The $\mathrm{C_{O}}$ defect in monoclinic HfO$_{2}$ (P2$_{1}$/c) (charge +1, spin 1/2, on the O site with 3 Hf at a mean 2.08 Å, about C1 symmetry, nucleus: Hf with 6 O at 2.07 to 2.25 Å and 1 C at 2.20 Å, 2.2 Å from the atom with the most spin) was studied in r2SCAN on HSE06 geometries (remark: the isotropic part lacks core polarization), where its ¹⁷⁷Hf Fermi contact hyperfine interaction equals -22.1 MHz and its b(¹⁷⁷Hf) in A∥ = a + 2b equals 1.51 MHz.